Calculated properties

1. solid Pt(C9H5F5NO)2 (C9H5F5NO has SMILES [O-]C(=Cc1ccccn1)C(F)(F)C(F)(F)F), hypothetical molecular crystal, P21/c, primitive cell containing 2 f.u., structure prototype: the Pd analog: rev-vdW-DF2 mean Pt-O bond length 2.003 angstrom, mean Pt-N bond length 2.040 angstrom, shortest intermolecular carbon–hydrogen contact distance 2.65 angstrom, shortest intermolecular fluorine–hydrogen contact distance 2.39 angstrom, shortest intermolecular d(C···C) 3.30 angstrom, shortest intermolecular platinum–carbon contact distance 3.35 angstrom